Simulation summary

1. surface reaction CH₃OH(ads) → CH₃O(ads) + H(ads) on Ru(0001) precovered with 1.9 ethylcyclopentadienyl groups per nm², supercell area of 1.59 nm²: r2SCAN+rVV10//rev-vdW-DF2 (remark: the same calculation in rev-vdW-DF2 missed its lab check on clean surfaces' barriers; any barrier to entering the layer is left out) transition-state energy referenced to the vapor-phase reactant -0.07 eV
2. the reaction AlH2(CH2CHCH2)* → AlH2* + CH2CHCH2* on Al/Ir-terminated IrAl(110): RPBE//rev-vdW-DF2 (remark: the barrier may be far too high, as the path may not begin at the reactant's lowest pose; an earlier saddle may be higher) transition-state energy referenced to the vapor-phase reactant -1.18 eV
3. reaction HCl* → Cl* + H* on Al-terminated θ-CuAl2(001) precovered with 9.6 Cl per nm², supercell area of 1.46 nm²: rev-vdW-DF2 (remark: this method missed its lab check on clean surfaces' barriers; the layer has a lower arrangement that the search missed; the surface itself rearranges; may include a further rebuilding of the surface; any barrier to entering the layer is left out) transition-state energy referenced to the vapor-phase reactant 0.26 eV
4. the reaction Si2H6* → 2 SiH3* on Mo(110) precovered with 10.7 F per nm², 1.12 nm² cell: r2SCAN+rVV10//rev-vdW-DF2 (remark: the same calculation in rev-vdW-DF2 missed its lab check on clean surfaces' barriers; the layer has a lower arrangement that the search missed; any barrier to entering the layer is left out; only an estimate, as no saddle converged; further bonds break past the saddle) transition-state energy referenced to the vapor-phase reactant -0.69 eV
5. the reaction CpH* → (Cp)* + H* on Al/Ni-terminated NiAl(110): RPBE//rev-vdW-DF2 transition-state energy referenced to the vapor-phase reactant 0.99 eV
6. reaction Ti(CH3)2Cp2* → Ti(cyclo[CCHCHCHCH])(CH3)2(Cp)* + H* on Si-terminated C54-TiSi2(111) precovered with 17.6 Ti per nm², supercell area of 1.82 nm²: r2SCAN+rVV10//rev-vdW-DF2 (remark: the same calculation in rev-vdW-DF2 missed its lab check on clean surfaces' barriers; may include the slab's own magnetism; the program warned about an electronic state; the barrier may be too low, as DFT didn't follow the whole path) transition-state energy referenced to the vapor-phase reactant -3.01 eV
7. dissociation of adsorbed AlH₂Br into adsorbed AlH₂ and an adsorbed Br atom on Al-terminated γ-TiAl(110): r2SCAN+rVV10//rev-vdW-DF2 (remark: the same calculation in rev-vdW-DF2 missed its lab check; the slab's lower magnetic state isn't used) transition-state energy referenced to the vapor-phase reactant -1.87 eV
8. reaction cyclo[CH(SiI3)CHCHCHCH]* → (Cp)* + SiI3* on Sc/Si-terminated ScSi(010) (axes c < a < b): optB88-vdW//rev-vdW-DF2 (remark: the same calculation in rev-vdW-DF2 missed its lab check; it probably has a faster way to split; only an estimate, as no saddle converged; a reactant or product has no intact minimum) transition-state energy referenced to the vapor-phase reactant -1.64 eV
9. decomposition of surface-bound SiCl₃CH₂CHCH₂ to surface-bound CH₂CHCH₂ and SiCl₃ on silicon-terminated CoSi₂(111): RPBE//rev-vdW-DF2 transition-state energy referenced to the vapor-phase reactant 2.17 eV
10. the reaction Ir(MeCp)(cod)* → Ir(cyclo[CCH2CH2CHCHCH2CH2CH])(MeCp)* + H* on Ir(111) precovered with 1.2 (MeCp) per nm², 1.61 nm² cell, cod: 1,5-cyclooctadiene: optB88-vdW//rev-vdW-DF2 (remark: the same calculation in rev-vdW-DF2 missed its lab check on clean surfaces' barriers; the barrier may be too high, as the path starts above the reactants' lowest state; any barrier to entering the layer is left out) transition-state energy referenced to the vapor-phase reactant -0.33 eV
11. the reaction SiI3N(C(CH3)(NCH3))(CH3)* → SiI2N(C(CH3)(NCH3))(CH3)* + I* on Co/Si-terminated CoSi(100): optB88-vdW//rev-vdW-DF2 (remark: the same calculation in rev-vdW-DF2 missed its lab check; the saddle is mainly another motion than the bond's breaking; the top lies below the separated reactants or products) transition-state energy referenced to the vapor-phase reactant -2.04 eV
12. *N₂H₄ → *NH₂NH + *H on NH*-precovered Rh(111), 4.0 NH* nm⁻², supercell area of 1.01 nm²: RPBE//rev-vdW-DF2 (remark: any barrier to entering the layer is left out) transition-state energy referenced to the vapor-phase reactant 0.67 eV
13. elementary step SiBrI₃* + * → SiBrI₂* + I* on tetragonal WSi₂(112) with Si termination: rev-vdW-DF2 (remark: this method missed its lab check) transition-state energy referenced to the vapor-phase reactant -2.10 eV
14. the reaction cyclo[CH2CH2CH2CH2CHCH]* → cyclo[CH2CH2CH2CHCHCH]* + H* on N/Ti-terminated TiN(100): RPBE//rev-vdW-DF2 transition-state energy referenced to the vapor-phase reactant 1.87 eV
15. the reaction Rh(C2H4)2(Cp)* → Rh(C2H4)2* + (Cp)* on Si-terminated MnP-type RhSi(011) (axes b < a < c): RPBE//rev-vdW-DF2 (remark: DFT didn't follow the whole path; the saddle is mainly another motion than the bond's breaking) transition-state energy referenced to the vapor-phase reactant 1.16 eV
16. loss of one Br atom from adsorbed SiBr₃CH₃ to the W(110) surface, leaving SiBr₂CH₃* and Br*: RPBE//rev-vdW-DF2 transition-state energy referenced to the vapor-phase reactant 0.50 eV